{"compound": "Pt3Te8", "space_group": "R-3", "method": "r2SCAN+rVV10", "atomic volume [A^3/atom]": 25.1}